Simulation summary

Task: estimate the r²SCAN+rVV10 result for the Mössbauer hyperfine parameters of 121Sb in YScSb2 [P4/mmm, no. 123].
Answer: mean isomer shift against InSb 1.34 mm/s

Q: What does r²SCAN+rVV10 give for the Mössbauer hyperfine parameters of 121Sb in Tl2SbCl3F2 [P-1, no. 2]?
A: The mean isomer shift against InSb is -7.45 mm/s.

Task: estimate the DFT (r2SCAN) result for the Mössbauer hyperfine parameters of 121Sb in BaNi5Sb3 [Cmcm, no. 63].
Answer: mean isomer shift against InSb 1.99 mm/s

Q: What does DFT (r2SCAN) give for the Mössbauer hyperfine parameters of 121Sb in Ba2Ir3PtSb4 [P-4m2, no. 115]?
A: The mean isomer shift against InSb is 1.43 mm/s.

Task: estimate the DFT (r2SCAN) result for the 121Sb Mössbauer spectrum of CaPt2Sb2 [P21/m].
Answer: mean isomer shift against InSb 0.52 mm/s

Task: estimate the DFT (r2SCAN) result for the 121Sb Mössbauer spectrum of HfZrGe2Sb2 [P4mm].
Answer: mean isomer shift against InSb 0.42 mm/s

Task: estimate the DFT (r2SCAN) result for the Mössbauer hyperfine parameters of 121Sb in PrNiSb2 [P4/nmm, no. 129].
Answer: mean isomer shift against InSb 0.22 mm/s

Q: What does r²SCAN+rVV10 give for the Mössbauer hyperfine parameters of 121Sb in La4Sb3N2 [C2/m, no. 12]?
A: The mean isomer shift against InSb is 0.30 mm/s.

Task: estimate the DFT (r2SCAN) result for the 121Sb Mössbauer spectrum of Sc5Sb4S [I4/mmm].
Answer: mean isomer shift against InSb 1.32 mm/s

Task: estimate the DFT (r2SCAN) result for the Mössbauer hyperfine parameters of 121Sb in Co3NiSb12 [R-3, no. 148].
Answer: mean isomer shift against InSb -0.89 mm/s

Task: estimate the r²SCAN+rVV10 result for the Mössbauer hyperfine parameters of 121Sb in Sb3Te2Se2 [C2/m, no. 12].
Answer: mean isomer shift against InSb -6.00 mm/s

Task: estimate the r²SCAN+rVV10 result for the Mössbauer hyperfine parameters of 121Sb in LaGaSb2 [C2221, no. 20].
Answer: mean isomer shift against InSb -0.20 mm/s

Task: estimate the r²SCAN+rVV10 result for the Mössbauer hyperfine parameters of 121Sb in Sb3AsS6 [P21/m, no. 11].
Answer: mean isomer shift against InSb -6.31 mm/s

Task: estimate the DFT (r2SCAN) result for the Mössbauer hyperfine parameters of 121Sb in Ca2Ni3PdSb4 [P-4m2, no. 115].
Answer: mean isomer shift against InSb 0.92 mm/s

Task: estimate the DFT (r2SCAN) result for the Mössbauer hyperfine parameters of 121Sb in CuAuSb4 [P21/c, no. 14].
Answer: mean isomer shift against InSb -2.03 mm/s

Task: estimate the DFT (r2SCAN) result for the Mössbauer hyperfine parameters of 121Sb in K2Sb4O11 [C2/m, no. 12].
Answer: mean isomer shift against InSb 8.11 mm/s

Task: estimate the r²SCAN+rVV10 result for the Mössbauer hyperfine parameters of 121Sb in AgSb4Te7 [P-3m1, no. 164].
Answer: mean isomer shift against InSb -5.52 mm/s

Q: What does DFT (r2SCAN) give for the Mössbauer hyperfine parameters of 121Sb in ordered ScSb0.8As0.2 [I4/mmm, no. 139]?
A: The mean isomer shift against InSb is 1.26 mm/s.

Q: What does DFT (r2SCAN) give for the Mössbauer hyperfine parameters of 121Sb in La2Ni4RhSb3 [P-4m2, no. 115]?
A: The mean isomer shift against InSb is 2.06 mm/s.

Q: What does r²SCAN+rVV10 give for the Mössbauer hyperfine parameters of 121Sb in SrZn2Sb2 [Amm2, no. 38]?
A: The mean isomer shift against InSb is 0.83 mm/s.